Task: estimate the r²SCAN with half a core hole result for an O atom (neighbours Ga at 1.87 Å (which has 6 O), In at 2.08 Å (6 O), In at 2.12 Å (5 O); 3.84 Å from the defect) at an O vacancy (charge +2; the missing O was bonded to 2 In and 2 Zn; nearest metals In at 1.8 Å, Zn at 2.0 Å, Zn at 2.3 Å, In at 3.0 Å and Ga at 3.3 Å) in amorphous In-Ga-Zn oxide (In:Ga:Zn = 2:3:1) (1 eV broadening, energy scale calibrated to ZnO's measured peak) (remark: such values missed their lab check; a learned potential made the glass).
Answer: photon energy of the 5th of 5 absorption maxima at the oxygen K edge 546.1 eV

Task: estimate the LAK with a full core hole on r²SCAN geometries result for an O atom (neighbours Zn at 1.88 Å (which has 4 O), In at 2.02 Å (5 O), In at 2.08 Å (6 O); 3.49 Å from the defect) at an O vacancy (charge +2; the missing O was bonded to 4 In; nearest metals In at 2.3 Å, In at 2.7 Å, In at 2.7 Å, In at 2.9 Å and In at 3.5 Å) in amorphous In-Zn-O with In:Zn = 5:1 (1 eV broadening, energy scale calibrated to ZnO's measured peak) (remark: such values missed their lab check; a learned potential made the glass; includes a lasting rearrangement of the glass).
Answer: photon energy of the 5th of 5 absorption maxima at the oxygen K edge 546.9 eV